Computed values

In₃GaAl₄N₈ in Pm, #6, Inᵢ⁰, supercell of 32 atoms
functional: hybrid DFT (HSE06)
remark: doubtful
total magnetic moment per cell: 0.250 μ_B
largest single-site spin moment (m_max): 0.027 μ_B

Mn2Fe9Co in P-6m2
functional: SevenNet-l3i5 (machine-learned potential)
remark: not the ground state
Hill-averaged shear modulus GH: 120.6 GPa
Young's modulus (Voigt–Reuss–Hill average): 318.7 GPa
c11: 423.8 GPa
c12: 248.2 GPa
c13: 166.0 GPa
c33: 688.8 GPa